DFT results

Crystal, Symmetry, Functional, Result
monoclinic barium bismuth oxide, C2/m, HSE06, calculated band gap 0.68 eV
Ga2Rh2La, I4/mmm, r2SCAN, plasma frequency 4.50 eV; rms Fermi velocity 5.82 ×10⁵ m/s; resistivity times mean free path 15.2 ×10⁻¹⁶ Ω m²; lowest plasma frequency 3.47 eV; highest plasma frequency 6.06 eV; resistivity times mean free path along best axis 8.97 ×10⁻¹⁶ Ω m²
Pt2FeTa, P4/mmm, r2SCAN, energy of formation -0.52 eV/atom
Mg5SrGe2, Immm, r2SCAN, mean Bader charge (Sr) 1.34 e; mean Bader charge (Ge) -3.18 e
GaZn8Mg3, R3m, r2SCAN, interband ε2 (0.5 eV) 185; interband ε2 (0.75 eV) 140; interband ε2 (1 eV) 94; interband ε2 (1.25 eV) 75; interband ε2 (1.5 eV) 52; interband ε2 (2 eV) 28
SnHfO4, Cmmm, r2SCAN, mean electron mass 0.37 m_e
Ag2Sc6CO, Fm-3m, r2SCAN, permittivity at 633 nm (ε1) 4.9; permittivity at 633 nm (ε2) 13
C7H8O5, C2/c, r²SCAN+rVV10 shifted to the HSE06 gap, onset of direct absorption at 1 per μm 5.41 eV; calculated onset above band gap 0.02 eV; onset of direct absorption at 10 per μm 6.22 eV; direct absorption at 589 nm 0.00 per μm; efficiency of an ideal solar cell 0.5 μm thick by direct absorption 0.0 %
lanthanum(III) sulfate (La2(SO4)3), C2/c, HSE06, calculated band gap 7.41 eV
BiLaOSe2, P4/nmm, r²SCAN+rVV10 shifted to the HSE06 gap, refractive index at long wavelengths 3.81; electronic permittivity 14.5; refractive index at 589 nm 3.24; birefringence at long wavelengths 1.214; birefringence at 589 nm 0.152; onset of direct absorption at 1 per μm 1.02 eV
CuHf2P, P2_1/m, r2SCAN, plasma frequency 4.02 eV; rms Fermi velocity 4.50 ×10⁵ m/s; resistivity times mean free path 14.2 ×10⁻¹⁶ Ω m²; lowest plasma frequency 2.49 eV; highest plasma frequency 5.62 eV; resistivity times mean free path along best axis 7.15 ×10⁻¹⁶ Ω m²
AlFeCuO4, P2_1, r²SCAN+U, volume 9.9 Å³/atom